Calculations on GeC7 [P-43m] with PET-OMat-S (machine-learned potential) yield an energy of mixing from C and Ge in the Fd-3m structure of 690.1 meV/atom.